DFT results

r2SCAN gives a Zn atom (bonded to 4 O and 1 H; to 4 O without the defect; 2.24 Å from the defect) at interstitial H (charge -1; as H on metal; nearest metals Zn at 1.6 Å, Ga at 2.0 Å, Zn at 2.2 Å, Zn at 2.8 Å and Ga at 2.9 Å) in a-InGaZnO4 model prepared by cooling at 3 K/ps (remark: such values missed their lab check; a learned potential made the glass; usually not the lowest form at this charge) a ⁶⁷Zn NQCC (C_Q) of 32.7 MHz and a η (EFG) of 0.86.